First-principles data

With r2SCAN+rVV10, we obtain for Tl5(HPO3)(PO4) in P1 a mass density of 7.08 g/cm3, an energy relative to competing phases of 55 meV atom⁻¹ and an E_coh per atom of 4.27 eV atom⁻¹.

Calculations on zinc tetraphosphide (ZnP₄) in #92 with r²SCAN yield a mass density of 3.43 g/cm3 and an E_coh per atom of 3.15 eV atom⁻¹.

With r²SCAN, we obtain for La₂Rh₃Ga in #166 a mass density of 9.53 g/cm3, an energy relative to competing phases of -22 meV atom⁻¹, an E_coh per atom of 5.37 eV atom⁻¹ and a DOS(E_F) of 0.38 per eV per atom.

With r²SCAN, we obtain for Na2SrTa2O7 in I4/mmm a mass density of 6.31 g/cm3, an energy relative to competing phases of 16 meV atom⁻¹ and an E_coh per atom of 6.27 eV atom⁻¹.

With r2SCAN+rVV10, we obtain for Y3IrBr3 in P21/m a mass density of 5.81 g/cm3, an energy relative to competing phases of -8 meV atom⁻¹, an E_coh per atom of 5.16 eV atom⁻¹ and a DOS(E_F) of 0.38 per eV per atom.

Calculations on TaMoTe₂ in #174 with r2SCAN+rVV10 yield a mass density of 7.96 g/cm3, an energy relative to competing phases of 118 meV atom⁻¹, an E_coh per atom of 5.06 eV atom⁻¹ and a DOS(E_F) of 0.59 per eV per atom.

With r²SCAN, we obtain for ScMoTcOs in #216 a mass density of 11.48 g/cm3, an E_coh per atom of 6.28 eV atom⁻¹ and a DOS(E_F) of 0.232 per eV per atom.

Calculations on Au₂Ga₂Sb in #139 with GGA-PBEsol yield a mass density of 11.26 g/cm3 and a DOS(E_F) of 0.35 per eV per atom.

Calculations on LiTl₂ScCl₆ in #148 with r2SCAN+rVV10 yield a mass density of 4.57 g/cm3, an energy relative to competing phases of -10 meV atom⁻¹ and an E_coh per atom of 3.80 eV atom⁻¹. When LiTl2ScCl6 (phase not stated) is measured, the density is 4.43 g/cm³ (single crystal, undoped).

With r²SCAN, we obtain for BaSn₂S₂ in #164 a mass density of 4.17 g/cm3, an energy relative to competing phases of 71 meV atom⁻¹, an E_coh per atom of 4.03 eV atom⁻¹ and a DOS(E_F) of 0.02 per eV per atom.

Calculations on plumbous iodide (PbI₂) in #189 with r2SCAN+rVV10 yield a mass density of 7.10 g/cm3, an energy relative to competing phases of 84 meV atom⁻¹ and an E_coh per atom of 2.65 eV atom⁻¹. Experiment gives PbI2 (P-3m1) a cohesive energy of 139.7 kcal/mol, or 2.019 eV per atom. Experiment gives PbI2 (hexagonal, P-3m1) a density of 6.18 g/cm³.

Calculations on TlSbSe₂ in #166 with r2SCAN+rVV10 yield a mass density of 7.13 g/cm3, an energy relative to competing phases of 5 meV atom⁻¹ and an E_coh per atom of 3.02 eV atom⁻¹.

Calculations on cobalt phosphosulphide (CoPS) in #10 with r²SCAN yield a mass density of 5.01 g/cm3, an energy relative to competing phases of 139 meV atom⁻¹, an E_coh per atom of 4.17 eV atom⁻¹ and a DOS(E_F) of 0.19 per eV per atom. When CoPS (pyrite-type derivative, tetragonal) is measured, the density is 5.08 g/cm³ (298 K, X-ray density).

With r²SCAN, we obtain for RuCuBe₂ in #225 a mass density of 7.61 g/cm3, an energy relative to competing phases of 71 meV atom⁻¹, an E_coh per atom of 4.70 eV atom⁻¹ and a DOS(E_F) of 0.26 per eV per atom.

Calculations on NbMoN in P4/nmm with optB86b-vdW yield a mass density of 9.08 g/cm3, an energy relative to competing phases of -11 meV atom⁻¹ and a DOS(E_F) of 0.28 per eV per atom.

With r2SCAN+D4, we obtain for Cu4TiS4 in I-42m a mass density of 4.68 g/cm3 and an energy relative to competing phases of -41 meV atom⁻¹.

Calculations on chalcopyrite CuGaTe2 in I-42d with r2SCAN+rVV10 yield a mass density of 5.99 g/cm3 and an E_coh per atom of 3.36 eV atom⁻¹. In the lab, CuGaTe2 (I-42d) shows a density of 5.99 g/cm³ (chalcopyrite) and a cohesive energy of 3.239 eV per atom (heat of atomization).

With r2SCAN+rVV10, we obtain for Ba₂PtS₃ in #71 a mass density of 5.88 g/cm3, an energy relative to competing phases of 90 meV atom⁻¹ and an E_coh per atom of 5.02 eV atom⁻¹.

Calculations on ScZrH₃ in #166 with r²SCAN yield a mass density of 4.35 g/cm3, an E_coh per atom of 3.95 eV atom⁻¹ and a DOS(E_F) of 0.447 per eV per atom.

Calculations on Ba₂La₂N₃Br in #166 with r2SCAN+rVV10 yield a mass density of 6.13 g/cm3, an energy relative to competing phases of 41 meV atom⁻¹ and an E_coh per atom of 5.10 eV atom⁻¹.

With GGA-PBEsol, we obtain for Ti₂TcIr in #225 a mass density of 11.12 g/cm3 and a DOS(E_F) of 0.25 per eV per atom.

With r²SCAN, we obtain for Li₂Ca₂(CO₃)₃ in #38 a mass density of 2.48 g/cm3, an energy relative to competing phases of 28 meV atom⁻¹ and an E_coh per atom of 5.74 eV atom⁻¹.

Calculations on SrSmO(BO₃) in #187 with r²SCAN yield a mass density of 5.26 g/cm3.

Calculations on YCuTe₂ in #156 with r²SCAN yield a mass density of 6.00 g/cm3, an energy relative to competing phases of 31 meV atom⁻¹ and an E_coh per atom of 4.20 eV atom⁻¹.

Calculations on Zr₂Ga in #194 with GGA-PBEsol yield a mass density of 7.22 g/cm3 and a DOS(E_F) of 0.98 per eV per atom.

Calculations on CaZrTa₂N₄ in #164 with GGA-PBEsol yield a mass density of 10.04 g/cm3 and a DOS(E_F) of 0.08 per eV per atom.

Calculations on In₃Se₂Cl₅ in #146 with r2SCAN+rVV10 yield a mass density of 4.24 g/cm3, an energy relative to competing phases of 31 meV atom⁻¹ and an E_coh per atom of 3.17 eV atom⁻¹.

Calculations on MgBe2Br6 in Pmm2 with rev-vdW-DF2 yield a mass density of 3.66 g/cm3 and an energy relative to competing phases of 58 meV atom⁻¹.

Calculations on CsAgTa₂O₆ in #160 with r²SCAN yield a mass density of 8.68 g/cm3 and an E_coh per atom of 6.05 eV atom⁻¹.

Calculations on Cs₂Mo₃Te₃ in #187 with GGA-PBEsol yield a mass density of 6.25 g/cm3 and a DOS(E_F) of 0.45 per eV per atom.

With r2SCAN+rVV10, we obtain for BaMgHF₃ in #36 a mass density of 4.39 g/cm3, an energy relative to competing phases of 25 meV atom⁻¹ and an E_coh per atom of 4.67 eV atom⁻¹.

Calculations on LiYPtSn in F-43m with r²SCAN yield a mass density of 9.03 g/cm3, an energy relative to competing phases of -38 meV atom⁻¹ and an E_coh per atom of 4.65 eV atom⁻¹.